An O atom (bonded to 2 Ga and 1 Zn; 2.66 Å from the defect) at an O vacancy holding one H (charge +1; as H on metal; the missing O was bonded to 2 In, 1 Ga and 1 Zn; nearest metals In at 2.1 Å, In at 2.2 Å, Ga at 2.2 Å, Zn at 2.6 Å and Zn at 3.6 Å) in amorphous In-Ga-Zn-O (In:Ga:Zn = 1:3:2) was studied in LAK on r²SCAN geometries (remark: such values missed their lab check; a learned potential made the glass), where its ¹⁷O quadrupole coupling C_Q (eQV_zz/h) equals -2.86 MHz.
Within PBEsol at r²SCAN's lattice, W incorporated on the In sublattice adjacent to C incorporated on the O sublattice (W_In–C_O) in c-diindium trioxide (charge +3, C1 symmetry, local vibrational mode: the 2nd highest of 2 found about its light atoms) (remark: its lab check passed, but had no case like this) is found to have a harmonic wavenumber of 733 cm^-1.
Within HSE06, the O vacancy adjacent to F incorporated on the O sublattice (V_O–F_O) in alpha-aluminum(III) oxide (most stable geometry for each charge state) (remark: not checked against measurements) is found to have a lowest eigenvalue of the elastic dipole tensor in charge state +1, with the Fermi level at the VBM (positive for lattice expansion) of -4.6 eV, a P2 (principal elastic dipole components ordered P1 ≤ P2 ≤ P3, positive = expansive), q = +1, EF = E_VBM of 0.0 eV and a maximum eigenvalue of the elastic dipole tensor Pij for q = +1 and EF = E_VBM (positive = expansive) of 6.7 eV.
Within HSE06, an O vacancy (charge +1; the missing O was bonded to 1 In and 3 Zn; nearest metals Zn at 1.3 Å, Zn at 1.7 Å, Zn at 2.3 Å, In at 2.6 Å and Zn at 3.3 Å) in indium zinc oxide (amorphous, 1 In per 5 Zn) (remark: not checked against measurements; a learned potential made the glass; it may ionize in a larger cell) is found to have an E(q) − [E(q+1) + E(q−1)]/2 (positive means charge state q is never stable) of 0.50 eV.
the surface reaction AlH(CH3)2I* + TaI4* ⟶ Al(CH3)2I* + TaHI4* on the Al-terminated Al3Ta(110) slab was studied in harmonic transition-state theory on rev-vdW-DF2 (remark: this method missed its lab check on barriers; close to its periodic image, so may depend on the cell's size; only an estimate, as no saddle converged; further bonds break past the saddle), where its log10 of the forward rate constant in s⁻¹ at 200 °C, per site at unit coverages equals 0.2, its log10 of the forward rate constant in s⁻¹ at 300 °C, per site at unit coverages equals 2.4, its log10 of the forward rate constant in s⁻¹ at 400 °C, per site at unit coverages equals 4.0 and its log10 of the reverse rate coefficient in s⁻¹ per surface site at 300 °C, for unit coverages of the reacting species equals 1.9.
Within PBE0-D3(BJ)/SMD//B3LYP-D4, the aqueous cleavage of the Si-F bond of Si(OSiH3)3-F (a cluster model of fluorinated SiO2) by water (3 further explicit waters, in pure water, associative path) (remark: this method missed its lab check) is found to have a Gibbs energy change ΔG for forming the prereaction complex from the separated reactants at 25 °C of 23.2 kJ/mol, an activation free energy from the separated reactants to the first transition state (Si–O bond formation) at 25 °C of 50.9 kJ/mol, a free energy of intermediate 1 (adduct) at 25 °C with respect to the separated reactants of 45.2 kJ/mol, a G(TS2, 3 H transfers) − G(separated reactants) at 25 °C of 57.0 kJ/mol, a relative Gibbs energy of the adduct INT2 (25 °C, separated reactants as zero) of 50.8 kJ/mol and a G(INT3, adduct) − G(separated reactants) at 25 °C of 59.3 kJ/mol.
splitting of chemisorbed Ta(CH3)Cl2 into adsorbed Ta(CH3)Cl and a chlorine adatom on Si-terminated TaSi2(10-12) was studied in optB88-vdW//rev-vdW-DF2 (remark: the same calculation in rev-vdW-DF2 missed its lab check; the surface itself rearranges), where its energy barrier for the surface reaction from the adsorbed initial state equals 0.48 eV.
Within HSE06 ΔSCF on r²SCAN geometries, an O atom (neighbours Ga at 1.83 Å (which has 4 O), Zn at 2.05 Å (5 O), Zn at 2.06 Å (4 O), In at 2.20 Å (6 O); 3.7 Å from the defect) at an O vacancy holding one H (charge +1; as H on metal; the missing O was bonded to 2 In, 1 Ga and 1 Zn; nearest metals In at 1.8 Å, Zn at 2.2 Å, Ga at 2.2 Å, In at 2.5 Å and Zn at 3.4 Å) in amorphous In-Ga-Zn-O (In:Ga:Zn = 1:3:6) (remark: not checked against measurements; a learned potential made the glass; includes a lasting rearrangement of the glass; without the cell's charged background, about 0.2 eV higher per unit of positive charge) is found to have a ΔEB(O 1s) with respect to the pristine-film O average of 0.15 eV.
Within transition-state theory on ωB97M(2)//ωB97M-V, the gas-phase reaction Ti(nBu)(NMe2)3 → TiH(NMe2)3 + C4H8 (C4H8: 1-butene) (remark: not checked against measurements) is found to have a common logarithm of the unimolecular rate coefficient in the high-pressure limit (s⁻¹), 200 °C of -4.2, a common logarithm of the unimolecular rate coefficient in the high-pressure limit (s⁻¹), 300 °C of -1.2 and a common logarithm of the unimolecular rate coefficient in the high-pressure limit (s⁻¹), 400 °C of 0.9.
The O vacancy adjacent to Al incorporated on the Hf sublattice (V_O–Al_Hf) in ordered Hf0.5Zr0.5O2 [Pc] (polar orthorhombic phase, Hf and Zr in alternate (001) planes, charge 0, spin 1/2, on the O site with 2 Hf and 2 Zr at a mean 2.19 Å, about C1 symmetry, nucleus: Hf with 7 O at 2.07 to 2.25 Å, 3.77 Å from the atom with the most spin) was studied in HSE06 (remark: hardly checked against measurements for such a metal; the isotropic part lacks core polarization), where its principal component of A(¹⁷⁷Hf) with the smallest absolute value equals 12.6 MHz, its ¹⁷⁷Hf HFC principal value Aii (second largest in magnitude) equals 12.8 MHz and its largest-magnitude principal value of the ¹⁷⁷Hf hyperfine tensor equals 14.3 MHz.
Within RPBE//rev-vdW-DF2, the reaction (CH3)3CNH2(g) → 5/4 C(s) + 1/2 N2(g) + 11/4 CH4(g) (remark: not checked against measurements) is found to have an electronic reaction energy ΔEr of -0.92 eV, a Gibbs free energy change at 200 °C for gaseous reactants and products each at 1 bar of -2.58 eV, a Gibbs free energy change at 300 °C for gaseous reactants and products each at 1 bar of -2.88 eV and a Gibbs free energy change at 400 °C for gaseous reactants and products each at 1 bar of -3.17 eV.
Within r²SCAN ΔSCF on r²SCAN+rVV10 geometries, a surface Hf atom (bonded to 7 O; 1.8 Å below the adsorbate-free surface's top heavy atom) beside intact adsorbed Hf(OMe)4 on hydroxyl-covered monoclinic HfO2(-111) with OH densities of 2.3 nm⁻² (terminal) and 2.3 nm⁻² (bridging) (adsorbate coverage of 0.76 per nm²) (remark: its lab check passed, but had no case like this; its calibration, in a metal, may not carry over; a bond of the surface opens; less sure for a transition metal in a compound) is found to have an EB(Hf 4f7/2) (adsorbate-free surface E_vac = 0, calibrated to one experimental line) of 21.35 eV.
Within detailed balance with unit sticking on optB88-vdW//rev-vdW-DF2, CH3CH2CH3 adsorbed on Al/Ni-terminated NiAl(110) (remark: the same calculation in rev-vdW-DF2 missed its lab check on binding energies) is found to have a desorption rate constant at 200 °C, log10(k/s⁻¹) of 11.6, a desorption rate constant at 300 °C, log10(k/s⁻¹) of 12.1 and a desorption rate constant at 400 °C, log10(k/s⁻¹) of 12.4.
Within PBE0-D3(BJ)//ωB97X-D3(BJ), the gas-phase dissociative electron attachment e⁻ + Ga(vinyl)3 → Ga(vinyl)2⁻ + C2H3 (remark: not checked against measurements) is found to have a thermochemical threshold Eth(0 K) of 2.33 eV.
the Al adatom on the Al-terminated D0_22 Al3V(101) surface (unreconstructed, termination with the lowest surface energy) was studied in PBEsol + transition-state theory with r²SCAN vibrations (remark: the same calculation in r2SCAN missed its lab check on pure metals' adatoms; this ideal face wouldn't be stable in equilibrium), where its log10 D of the defect itself, not weighted by its concentration, in cm²/s at 300 °C along [010] equals -9.6.
Within r²SCAN with semicore states, an O atom (bonded to 1 In and 2 Zn at 1.89 to 2.07 Å) in low-density amorphous structure of InGaZnO4 at 5.24 grams per cubic centimetre (defect-free quenched configuration #4) (remark: such values missed their lab check; a learned potential made the glass) is found to have a ¹⁷O quadrupole coupling C_Q (eQV_zz/h) of 6.01 MHz.